DFT results

We ran HSE06 + Boltzmann transport with a constant mean free path on TaNiAs in Pnma (r2SCAN structure, axes b < a < c) (remark: the same calculation in r2SCAN missed its lab check) and found that its apparent carrier concentration from the magnitude of the mean Hall coefficient at 295 K is 0.192 ×10²² cm⁻³ and its Hall mobility per nm of mean free path at 295 K is 6.03 cm²/(V s).
When H adatom on the Rh(111) surface with an initial O areal density of 11.9 nm⁻² (1.01 nm² of surface per periodic cell) is calculated with RPBE//rev-vdW-DF2 (remark: the same calculation in rev-vdW-DF2 missed its lab check on clean surfaces), the E$_{form}$ (ref. H$_2$(g)) is -0.04 eV and the ΔE$_{ads}$ relative to the clean surface (positive = weaker adsorption) is 0.33 eV.
When an O atom (bonded to 1 Ga and 2 Zn at 1.84 to 1.99 Å) in amorphous ternary oxide containing gallium and zinc in a mole ratio of 1 to 2 (no defects, quench #1) is calculated with HSE06 on r2SCAN geometries (remark: such values missed their lab check; a learned potential made the glass), the ¹⁷O C_Q is 3.74 MHz.
When the etch step (*O)3Si(OH) + HCl(g) + H2O(g) → (*O)3SiCl + H2O(g) + H2O(g) (HCl replacing OH, with H2O as the proton's relay) on OH-terminated α-cristobalite SiO$_2$(101) (4.9 single silanols/nm²) (simulation cell with a 1.63 nm² cross-section parallel to the surface) is calculated with ωB97M-V//r2SCAN+rVV10 with a CCSD(T) cluster correction (remark: r2SCAN+rVV10 missed its lab check on barriers; a higher saddle may lie on the way; the saddle covers only a later part of the step; the saddle covers only part of the step), the E$_a$,rev (from the adsorbed products) is 0.45 eV.
We ran RPBE ΔSCF on r2SCAN+rVV10 geometries on a C atom (in C5H5Ru; bonded to H, 2 C and Ru; one of 5 alike) of the adsorbed product of the step RuCp2 → Ru(C5H5)* + C5H5* on O-precovered Ru(0001) (0.25 ML, hcp sites, 2×2) (surface coverage 0.99 nm⁻²) (remark: its lab check passed, but had no case like this; the product may have lower forms) and found that its BE(C 1s) relative to the Fermi edge with single-line experimental calibration is 284.53 eV.
We ran harmonic transition-state theory on RPBE//rev-vdW-DF2 on SiHF* dissociation to SiF* + H* at the (211) surface of iridium (remark: the saddle is mainly another motion than the bond's breaking) and found that its log10(k$_f$/s⁻¹) at 200 °C is 10.7, its log10(k$_f$/s⁻¹) at 300 °C is 11.0, its log10(k$_f$/s⁻¹) at 400 °C is 11.2 and its log10 of the reverse rate coefficient in s⁻¹ per surface site at 300 °C, for unit coverages of the reacting species is -1.8.
We ran r2SCAN + dilute-defect thermodynamics on Si on the Ni site in Ni$_3$Si in Pm-3m (remark: not checked against measurements) and found that its effective defect formation energy in the stoichiometric compound at low temperature is 1.05 eV.
We ran r2SCAN-D4//ωB97X-D3(BJ) on the gas-phase ion-pair formation e⁻ + Si(NMe2)(OMe)2 → Si(OMe)2⁺ + NMe2⁻ + e⁻ (remark: not checked against measurements) and found that its reaction threshold energy from thermochemistry at 0 K is 9.87 eV.
When the gas-phase dissociative ionization e⁻ + Ga(OAc) → Ga + OAc⁺ (rearranged) + 2 e⁻ is calculated with ωB97M-V//ωB97X-D3(BJ) (remark: not checked against measurements), the reaction threshold energy from thermochemistry at 0 K is 12.36 eV.
When an ordered alloy with Zn on 1 of 16 Si sites in Si in Fd-3m (neutral Si$_{15}$Zn supercell, space group F-43m, (111)[11-2] shear, all other stress components relaxed) is calculated with DFT-r2SCAN, the energy increase ΔE relative to the unsheared crystal at 21% shear strain is 97.0 meV per atom, the energy increase ΔE relative to the unsheared crystal at 24.5% shear strain is 129.3 meV per atom, the energy increase ΔE relative to the unsheared crystal at 28% shear strain is 163.8 meV per atom, the energy increase ΔE relative to the unsheared crystal at 31.5% shear strain is 200.0 meV per atom, the energy increase ΔE relative to the unsheared crystal at 35% shear strain is 237.5 meV per atom and the energy increase ΔE relative to the unsheared crystal at 38.5% shear strain is 274.3 meV per atom.
We ran HSE06 on r2SCAN geometries on an O atom (bonded to 1 In, 1 Ga and 1 Zn; 3.09 Å from the defect) at an O vacancy holding two H (charge +2; as one H on metal and a hydroxyl; the missing O was bonded to 2 In and 1 Zn; nearest metals In at 2.0 Å, In at 2.3 Å, Zn at 2.7 Å, Ga at 3.4 Å and Ga at 3.6 Å) in amorphous form of InGaZnO$_4$ (remark: such values missed their lab check; a learned potential made the glass; the structure isn't a minimum in HSE06) and found that its ¹⁷O C_Q is 5.30 MHz.
When the gas-phase dissociation SiH2MeCl → SiHMeCl + H is calculated with r2SCAN-D4//ωB97X-D3(BJ) (remark: not checked against measurements), the bond strength (BDE, 0 K) is 3.73 eV.
When an O atom (bonded to 1 Ga and 3 Zn; 2.83 Å from the defect) at interstitial H (charge -1; as H on metal; nearest metals Zn at 1.7 Å, Zn at 1.8 Å, Zn at 2.4 Å, Zn at 2.6 Å and Zn at 2.6 Å) in amorphous In-Ga-Zn-O (In:Ga:Zn = 1:1:4) is calculated with DFT-r2SCAN (remark: such values missed their lab check; a learned potential made the glass; usually not the lowest form at this charge), the ¹⁷O C_Q is 2.88 MHz and the electric field gradient asymmetry parameter is 0.36.
We ran HSE06 ΔSCF on r2SCAN+rVV10 geometries on a surface Zr atom (bonded to 6 O; 1.4 Å below the adsorbate-free surface's top heavy atom) beside intact adsorbed SiMe3(NMe2) on hydroxylated monoclinic ZrO2(-111), with 4.5 bridging OH per nm² (coverage 0.75 per nm²) (remark: its lab check passed, but had no case like this; its calibration, in a metal, may not carry over; a bond of the surface opens; less sure for a transition metal in a compound) and found that its binding energy E$_b$ of the zirconium 3d5/2 level with respect to the vacuum level of the surface without adsorbates (calibrated to one measured line) is 186.44 eV.
When an In atom (bonded to 5 O at 2.08 to 2.13 Å) in amorphous In-Ga-Zn-O (In:Ga:Zn = 5:1:3) (no defects, quench #4) is calculated with LAK on r2SCAN geometries (remark: such values missed their lab check, which had only other elements; a learned potential made the glass), the ¹¹⁵In NQCC (C_Q) is 171 MHz.
We ran rev-vdW-DF2//r2SCAN+rVV10 on Si$_2$Cl$_6$ on clean α-Al$_2$O$_3$(0001) (coverage 0.73 per nm², reacted: split into Si2Cl5 (on Al and O) and Cl (on Al), 2 Si-Cl bonds opened and 1 Si-Cl bond formed) (remark: not checked against measurements; other products may be lower) and found that its ΔE$_{ads}$, reactive, from the gas phase (exothermic < 0) is -3.04 eV.
When the reaction Zr(hfac)* + F* + Hhfac(g) → Zr(hfac)2* + HF(g) at a top Zr atom (originally bonded to 6 F) on ZrF$_4$ in amorphous form (simulation cell with a 1.39 nm² cross-section parallel to the surface) is calculated with ωB97M-V//r2SCAN+rVV10 (remark: not checked against measurements; crowded by its periodic images; one site of one small amorphous model), the reaction energy for uptake of the ligand is -0.67 eV.
We ran DFT-r2SCAN on a free-standing 0.41 nm thick (11-20) film of Os in P6$_3$/mmc (3 monolayers, 300 K, transport along [0001]) (remark: not checked against measurements; magnetic here, unlike the bulk, perhaps spuriously; functionals differ widely on its moments; another spin state competes) and found that its width-normalized ballistic conductance at ΔE$_F$ = -0.2 eV is 5.59 G₀/nm, its width-normalized ballistic conductance at ΔE$_F$ = -0.1 eV is 4.22 G₀/nm, its width-normalized ballistic conductance at ΔE$_F$ = +0.1 eV is 4.46 G₀/nm and its width-normalized ballistic conductance at ΔE$_F$ = +0.2 eV is 5.36 G₀/nm.
When an N atom (bonded to 4 Ga at 1.94 to 1.99 Å; 1.3 Å into the Al0.25Ga0.75N from the interface at the metal face (0001) of Al0.25Ga0.75N) in a stack of SiO$_2$/Al$_{0.25}$Ga$_{0.75}$N stack with interfaces on the polar Al$_{0.25}$Ga$_{0.75}$N faces is calculated with HSE06 ΔSCF (remark: atoms' shifts narrowly missed their lab check; one small model of the interface), the N 1s binding energy shift relative to the average inside the Al$_{0.25}$Ga$_{0.75}$N layer is -0.09 eV.
When the Ge-Ge bond-breaking step in germanium etching by aqueous F⁻ (cluster model GeH(GeH$_3$)(OH)-GeH$_3$) (3 extra explicit H2O, [etchant] = 1 M, direct route, no adduct) is calculated with r2SCAN-D4/SMD//B3LYP-D4 (remark: this method missed its lab check; the change with temperature is unreliable; ωB97M-V's barriers for Ge and SiGe are far above those from measured etch rates), the log10 of the Eyring rate constant per bond (s⁻¹) at 80 °C and 1 M etchant is -5.5.
When an isolated pair of neutral Xe and Cs atoms (lowest electronic state found, relative to the separate atoms) is calculated with scalar-relativistic MP2 (remark: not checked against measurements), the two-body interaction energy at 0.9 Å separation is 549.9 eV, the two-body interaction energy at 1 Å separation is 367.8 eV, the two-body interaction energy at 1.1 Å separation is 255.3 eV, the two-body interaction energy at 1.2 Å separation is 182.4 eV, the two-body interaction energy at 1.3 Å separation is 132.8 eV and the two-body interaction energy at 1.4 Å separation is 97.81 eV.
When gaseous SnEt2Cl (name: chlorodiethyltin) is calculated with ωB97X-D3(BJ), the net Hirshfeld charge on the Sn atom is 0.40 e, the Hirshfeld partial charge of each Et group is -0.07 e, the net Hirshfeld charge on the Cl atom is -0.26 e, the Hirshfeld atomic spin population of tin is 0.66, the Hirshfeld spin population on each ethyl ligand is 0.14 and the Hirshfeld atomic spin population of chlorine is 0.07.
When SiF$_3$N(CH$_3$)$_2$* ⟶ SiF$_2$N(CH$_3$)$_2$* + F* at the Si-terminated (011) facet of IrSi (lattice constants b < a < c) is calculated with optB88-vdW//rev-vdW-DF2 (remark: the same calculation in rev-vdW-DF2 missed its lab check; the saddle is mainly another motion than the bond's breaking), the forward barrier E$_a$,fwd, referenced to the adsorbed reactant is 0.20 eV and the E$_a$,app (from the gas-phase reactant) is -0.82 eV.
When a Hf atom (bonded to 5 O at 1.95 to 2.26 Å; 2.1 Å from the defect's centre; 0.4 Å into the amorphous HfO2 from the interface) at an O vacancy (charge 0; 0.3 Å into the amorphous Al2O3 from the interface) in a stack of a-HfO$_2$/a-Al$_2$O$_3$ stack is calculated with HSE06 ΔSCF (remark: atoms' shifts narrowly missed their lab check; one small model of the interface; the frozen core made Hf's shifts 21% too large in test molecules), the Hf 4f core-level shift with respect to the mean binding energy in the interior of a-HfO$_2$ without the defect is -0.49 eV.